DFT results

Ir₂CoZn(100) surface [I4̄m2], 9.2 Å film; DFT-PBEsol (remark: doubtful); workfunction 5.2 eV
MgHf2S4 [C2/m], (110) surface, 10.2 Å film; hybrid DFT (HSE06); workfunction 4.1 eV
Nb8Au [I4/mmm], (101) surface, 6.4 Å film; DFT-PBEsol; workfunction 3.8 eV
TiTa₂Ru₄Al(112̄0) surface [R3̄m], 6.5 Å film; DFT-PBEsol; workfunction 4.7 eV
Ca4Pt3Ag [R-3m], (10-10) surface, 7.1 Å film; r2SCAN+SOC; workfunction 3.1 eV
AgF2 [I4/mcm], (101) surface, 3.7 Å film; DFT-PBEsol; workfunction 6.8 eV
Mg5Zn [P4/mmm], (110) surface, 6.7 Å film; DFT (LDA); workfunction 3.8 eV
MgPt₂In(100) surface [I4/mmm], 10.4 Å film; DFT-PBEsol; workfunction 4.2 eV
NbSiSe [P4/nmm], freestanding sheet, 2 layers; r2SCAN+D3(BJ) (remark: doubtful); workfunction 4.6 eV
Hf₅In(110) surface [P4/mmm], 6.6 Å film; MS-B86bl; workfunction 3.8 eV
Nb₄RhPt₃(110) surface [P4/mmm], 9.9 Å film; DFT-PBEsol; workfunction 4.5 eV
Bi(101̄0) surface [P6₃/mmc], 9.3 Å film; hybrid DFT (HSE06); workfunction 4.0 eV; vs lab value: Bi (rhombohedral, R-3m): work function = 4.4 eV (photoelectric)
Ca₂LaIr(100) surface [Pnma], 3.8 Å film; vdW-DF-cx; workfunction 1.5 eV
Mg4ZnGa [P4/mmm], (110) surface, 11.5 Å film; DFT-PBEsol; workfunction 3.8 eV
Sc₂Si₃(100) surface [Fdd2], 6.7 Å film; DFT (LDA); workfunction 3.9 eV
Ta₃Mn(110) surface [P4/mmm], 4.4 Å film; hybrid DFT (HSE06); workfunction 4.6 eV
Hf₂TiGa₂(100) surface [P4/mbm], 6.9 Å film; hybrid DFT (HSE06); workfunction 4.0 eV
MgZrPd₂, (110) thin film, about 9 Å thick, with Sn for the outermost Mg; MS1; workfunction 4.1 eV
TiNi2Cu [P4/mmm], (110) surface, 4.3 Å film; HSE12; workfunction 4.3 eV
Sc2InSe [P63/mmc], (11-20) surface, 9.1 Å film; BEEF-vdW; workfunction 3.4 eV
MnTe2 [P-3m1], sheet, 2 layers; rVV10+SOC; workfunction 4.7 eV
SrRhAuGa₂(110) surface [P4/nmm], 8.7 Å film; hybrid DFT (HSE06); workfunction 3.7 eV
Sc3HfPd4 [R-3m], (11-20) surface, 4.6 Å film; hybrid DFT (HSE06); workfunction 3.5 eV
HfMoGe [Pnma], (001) surface, 8.3 Å film; hybrid DFT (HSE06); workfunction 4.4 eV
Ag₄Zn₂Ga₅(110) surface [C2/m], 8.7 Å film; DFT (r2SCAN); workfunction 4.2 eV
Cr2Al [P-3m1], (10-10) surface, 7.0 Å film; DFT-PBEsol; workfunction 4.0 eV
Ir₃Ni(110) surface [Pmmm], 6.5 Å film; HSEsol; workfunction 5.4 eV
TiCoSi₄(112̄0) surface [R3̄m], 3.6 Å film; SCAN+rVV10; workfunction 4.7 eV
Hf2GaN [R-3m], (11-20) surface, 6.4 Å film; BLYP; workfunction 2.6 eV
Ta₅Mo₄Ni(110) surface [P4/mmm], 9.0 Å film; r2SCAN+rVV10; workfunction 4.8 eV
TiCu₂(100) surface [Cmcm], 7.9 Å film; DFT-PBEsol; workfunction 4.9 eV
NbMoSe4, neutral Se vacancy (next to 2 Mo and 1 Nb) in a sheet, 36-atom cell; hybrid DFT (HSE06); workfunction 5.5 eV